{"compound": "Rh5Sn", "space_group": "C2/m", "system": "(0 1 0) facet, 5.8 Å thick layer", "method": "vdW-DF-cx", "work function [eV]": 5.1}
{"compound": "Y5Cu4Ga", "space_group": "P4/mmm", "system": "(1 1 0) facet, 7.3 Å thick layer", "method": "r²SCAN", "work function [eV]": 3.3}
{"compound": "LaCoIrGe2", "space_group": "I-4m2", "system": "(1 0 0) facet, 6.1 Å thick layer", "method": "r²SCAN", "work function [eV]": 3.8}
{"compound": "Ca3PtAl3Sn2", "system": "(10-10)-oriented slab, around 12 Å in thickness, indices relative to the ordered structure's axes, outermost Ca exchanged for Sr", "method": "r²SCAN", "work function [eV]": 2.8}
{"compound": "Ti5Rh4Pt", "space_group": "P4/mmm", "system": "(101) surface, 11.4 Å film", "method": "PBEsol", "work function [eV]": 4.1}
{"compound": "AgSnSb", "space_group": "F-43m", "system": "(1 1 0) facet, 11.9 Å thick layer", "method": "PBEsol", "work function [eV]": 4.4}
{"compound": "Zr2NbIn", "system": "(110)-oriented slab, thickness t ≈ 12 Å", "method": "OFR2", "work function [eV]": 4.2}
{"compound": "Mg6CuZn", "space_group": "I4/mmm", "system": "(100) surface, 11.0 Å film", "method": "r²SCAN", "work function [eV]": 3.9}
{"compound": "V3W3N4", "space_group": "P4mm", "system": "(1 1 0) facet, 4.1 Å thick layer", "method": "HSE06", "work function [eV]": 3.6}
{"compound": "Mg4PdBi", "system": "(001) film, about 10 Å thick (on the ordered crystal's own axes), with Cd for the outermost Mg", "method": "HISS+SOC", "work function [eV]": 3.9}
{"compound": "CaZr4Zn5", "space_group": "P4/mmm", "system": "(1 0 1) facet, 6.6 Å thick layer", "method": "r²SCAN", "work function [eV]": 3.7}
{"compound": "Sc4Ru2PdGa", "space_group": "R-3m", "system": "(11-20) facet, 11.4 Å thick layer", "method": "PBEsol", "work function [eV]": 3.9}
{"compound": "MoVS4", "system": "neutral antisite vanadium on the molybdenum sublattice in a sheet, supercell size: 36 atoms", "method": "r²SCAN", "work function [eV]": 6.1}
{"compound": "Y5PtZn4", "space_group": "P4/mmm", "system": "(1 0 1) facet, 10.4 Å thick layer", "method": "HSE06", "work function [eV]": 3.3}
{"compound": "Y2CrMoCSi2", "space_group": "Cm", "system": "(010) surface, 7.4 Å film", "method": "r²SCAN", "work function [eV]": 3.8}
{"compound": "HfCoGe2", "space_group": "P4/nmm", "system": "(1 0 1) facet, 10.4 Å thick layer", "method": "r²SCAN", "work function [eV]": 4.9}